crystal  space group  case  theory  remark  Eem(Mn²⁺) from r²SCAN+U [eV]
monoclinic SrLaCdNbO6  P2_1, monoclinic  -  r2SCAN+U, scaled to measurement  -  1.80
tetragonal CaO2  I4/mcm, tetragonal  -  r2SCAN+U, scaled to measurement  relaxed in a mixed state, so perhaps too high  2.31
rhombohedral Sr2Ca3F10  R-3m, rhombohedral  ion: Mn2+  r2SCAN+U, scaled to measurement  -  2.45
tetragonal ZnBeSe2  I-42d, tetragonal  -  r2SCAN+U, scaled to measurement  -  2.11